{"formula": "α-cristobalite SiO2(101) with 4.9 single silanols per nm²", "case": "C atom (in C6H16HfN2; bonded to 2 H, N and C; one of 2 alike) of the adsorbed product of the step O-H* + O-Hf(NEtMe)3* → (O)2Hf(NEtMe)2* + HNEtMe (earlier: Hf(NEtMe)4 binds at O-H and loses NEtMe as HNEtMe), coverage 0.61 per nm²", "xc": "HSE06 ΔSCF on r2SCAN+rVV10 geometries", "remark": "not checked against measurements; the product may have lower forms", "shift in C 1s core binding energy relative to carbon attached to 2 H, N and another C in Hf(NMeEt)4 gas [eV]": 0.34}